First-principles data

Task: estimate the a learned potential result for Al21.1Ta10.5Si3.5O64.9 glass.
Answer: density 4.500 g/cm³, number density 75.064 atoms/nm³ and mean coordination of the cations 4.676

Task: estimate the r2SCAN+rVV10 result for Na16.7O58.3Si25 glass (remark: a learned potential made the glass; this method failed its lab check; its conductivities tend to be low).
Answer: Allen-Feldman thermal conductivity (600 K) 0.881 W/(m K)

Task: estimate the r2SCAN+rVV10 result for amorphous Zn57In43 oxide (remark: a learned potential made the glass).
Answer: harmonic heat capacity (500 K) 0.478 J/(g K) and harmonic heat capacity (600 K) 0.490 J/(g K)

Task: estimate the r2SCAN+rVV10 result for Hf16.2Sc16.2Y4.4O63.2 glass (remark: a learned potential made the glass).
Answer: Cahill-Pohl minimum thermal conductivity at 300 K 0.99 W/(m K), Cahill-Pohl minimum thermal conductivity at high temperature 1.1 W/(m K), longitudinal speed of sound 5.27 km/s and transverse speed of sound 2.78 km/s

Task: estimate the r2SCAN+rVV10 result for amorphous Si66Mg26La8 oxide (remark: a learned potential made the glass; this method failed its lab check; its conductivities tend to be low).
Answer: Allen-Feldman thermal conductivity at 300 K 0.865 W/(m K) and thermal diffusivity at 300 K 0.436 mm²/s

Q: What does DFT-r2SCAN give for amorphous Zn80Si14Sn6 oxide (remark: a learned potential made the glass)?
A: The static dielectric constant is 11.074.

Task: estimate the r2SCAN with HSE06's shift result for Zr21.4Y14.3O64.3 glass (remark: a learned potential made the glass).
Answer: theoretical Tauc gap 5.171 eV and refractive index at 633 nm 2.107

Task: estimate the r2SCAN+rVV10 result for Hf15.3Zr11.7La8.5Mg4.8O35.8N23.9 glass (remark: a learned potential made the glass; this method failed its lab check; its conductivities tend to be low).
Answer: Allen-Feldman thermal conductivity (100 K) 0.385 W/(m K), Allen-Feldman thermal conductivity (150 K) 0.524 W/(m K), Allen-Feldman thermal conductivity (200 K) 0.626 W/(m K), Allen-Feldman thermal conductivity (250 K) 0.698 W/(m K), Allen-Feldman thermal conductivity (400 K) 0.812 W/(m K) and Allen-Feldman thermal conductivity (500 K) 0.846 W/(m K)